Simulation summary

crystal	system	method	remark	result
CH3NCH on the (0001) surface of ruthenium	-	rev-vdW-DF2	this method missed its lab check	energy of formation from CH4(g), NH3(g) and H2(g) 1.23 eV
interstitial F in a-InGaZnO4 at a reduced density of 5.24 g/cm³	at a site where it rests at charge -1 as a fluoride ion, with F bonded to Zn at 2.04 Å, In at 2.20 Å, Fermi level at the conduction band minimum, against ½F2	r2SCAN	a learned potential made the glass; not checked against measurements; one site in one model	formation energy of the defect in the -1 charge state -3.26 eV
CH3CH2CH2 adsorbed on Mo(321)	-	rev-vdW-DF2	this method missed its lab check	energy of formation from CH4(g) and H2(g) 0.70 eV